Cs₂PuB₂O₇ (space group C2/c, no. 15) was studied in r²SCAN shifted to the HSE06 gap, where its long-wavelength index of refraction equals 1.77, its optical dielectric constant equals 3.14, its real refractive index (589 nm) equals 1.82, its birefringence Δn at long wavelengths equals 0.059, its Δn(589 nm) equals 0.082 and its V-number equals 18.

Re₄O₉Cl₈ (space group P1̄, no. 2) was studied in r²SCAN+rVV10 shifted to the HSE06 gap, where its long-wavelength index of refraction equals 2.28, its optical dielectric constant equals 5.19, its birefringence Δn at long wavelengths equals 0.605, its Δn(589 nm) equals 1.150, its absorption threshold for vertical transitions at α = 1 μm⁻¹ equals 1.65 eV and its calculated optical absorption onset relative to Eg equals 0.02 eV.

Within r²SCAN shifted to the HSE06 gap, ZnVO(AsO4) (space group Pnma) is found to have a long-wavelength index of refraction of 1.82, an optical dielectric constant of 3.31, a real refractive index (589 nm) of 1.85, a birefringence Δn at long wavelengths of 0.078, a Δn(589 nm) of 0.086 and a V-number of 34.

Within r²SCAN+rVV10 shifted to the HSE06 gap, KNa2TlCl6 (space group R3) is found to have a long-wavelength index of refraction of 1.73, an optical dielectric constant of 3.00, a real refractive index (589 nm) of 1.78, a birefringence Δn at long wavelengths of 0.000, a Δn(589 nm) of 0.001 and a V-number of 20.

Within r²SCAN shifted to the HSE06 gap, InAl3(BO3)4 (space group R32) is found to have a long-wavelength index of refraction of 1.74, an optical dielectric constant of 3.02, a real refractive index (589 nm) of 1.76, a birefringence Δn at long wavelengths of 0.074, a Δn(589 nm) of 0.078 and a V-number of 63.

Na₃IBr₂ (space group Immm, no. 71) was studied in r²SCAN+rVV10 shifted to the HSE06 gap, where its long-wavelength index of refraction equals 1.75, its optical dielectric constant equals 3.07, its real refractive index (589 nm) equals 1.79, its birefringence Δn at long wavelengths equals 0.001, its Δn(589 nm) equals 0.002 and its V-number equals 31.

Within r²SCAN shifted to the HSE06 gap, PbPuO₅ (space group C2/c, no. 15) is found to have a long-wavelength index of refraction of 2.45, an optical dielectric constant of 5.98, a real refractive index (589 nm) of 2.84, a birefringence Δn at long wavelengths of 0.274, a Δn(589 nm) of 0.183 and an absorption threshold for vertical transitions at α = 1 μm⁻¹ of 1.90 eV.

LuTeI (space group P3m1, no. 156) was studied in r²SCAN shifted to the HSE06 gap + spin-orbit coupling, where its long-wavelength index of refraction equals 2.47, its optical dielectric constant equals 6.10, its real refractive index (589 nm) equals 2.69, its birefringence Δn at long wavelengths equals 0.173, its Δn(589 nm) equals 0.274 and its absorption threshold for vertical transitions at α = 1 μm⁻¹ equals 3.08 eV.

ordered Na₀.₈Li₀.₂Br (space group R3̄m, no. 166) was studied in r²SCAN+rVV10 shifted to the HSE06 gap, where its long-wavelength index of refraction equals 1.71, its optical dielectric constant equals 2.94, its real refractive index (589 nm) equals 1.74, its birefringence Δn at long wavelengths equals 0.000, its Δn(589 nm) equals 0.001 and its V-number equals 37.

Within r²SCAN+rVV10 shifted to the HSE06 gap, C₂₀H₂₈Br₂N₈ (space group P1̄, no. 2) is found to have a long-wavelength index of refraction of 1.77, an optical dielectric constant of 3.12, a real refractive index (589 nm) of 1.81, a birefringence Δn at long wavelengths of 0.342, a Δn(589 nm) of 0.404 and a V-number of 20.

Rb₂CuGeCl₅ (space group Cmc2₁, no. 36) was studied in r²SCAN+rVV10 shifted to the HSE06 gap, where its long-wavelength index of refraction equals 1.83, its optical dielectric constant equals 3.35, its real refractive index (589 nm) equals 1.87, its birefringence Δn at long wavelengths equals 0.086, its Δn(589 nm) equals 0.098 and its V-number equals 26.

Within r²SCAN+rVV10 shifted to the HSE06 gap, C₂₄H₂₄B₂O₆ (space group P1̄, no. 2) is found to have a long-wavelength index of refraction of 1.79, an optical dielectric constant of 3.20, a real refractive index (589 nm) of 1.85, a birefringence Δn at long wavelengths of 0.488, a Δn(589 nm) of 0.581 and a V-number of 16.

Within r²SCAN+rVV10 shifted to the HSE06 gap, ordered Cs₂.₅K₀.₅Bi (space group P6̄m2, no. 187) is found to have a long-wavelength index of refraction of 2.77, an optical dielectric constant of 7.66, a real refractive index (589 nm) of 2.22, a birefringence Δn at long wavelengths of 0.096, a Δn(589 nm) of 0.801 and an absorption threshold for vertical transitions at α = 1 μm⁻¹ of 0.71 eV.

MnSc₂Se₄ (space group C2/m, no. 12) was studied in r²SCAN shifted to the HSE06 gap, where its long-wavelength index of refraction equals 2.83, its optical dielectric constant equals 8.04, its real refractive index (589 nm) equals 3.35, its birefringence Δn at long wavelengths equals 0.070, its Δn(589 nm) equals 0.280 and its absorption threshold for vertical transitions at α = 1 μm⁻¹ equals 2.01 eV.

scheelite-type NaBiW₂O₈ (space group I4̄, no. 82) was studied in r²SCAN shifted to the HSE06 gap, where its long-wavelength index of refraction equals 2.15, its optical dielectric constant equals 4.61, its real refractive index (589 nm) equals 2.21, its birefringence Δn at long wavelengths equals 0.067, its Δn(589 nm) equals 0.080 and its V-number equals 25.

Sr₆CaSn(BO₃)₆ (space group R3̄, no. 148) was studied in r²SCAN shifted to the HSE06 gap, where its long-wavelength index of refraction equals 1.71, its optical dielectric constant equals 2.91, its real refractive index (589 nm) equals 1.72, its birefringence Δn at long wavelengths equals 0.002, its Δn(589 nm) equals 0.002 and its V-number equals 63.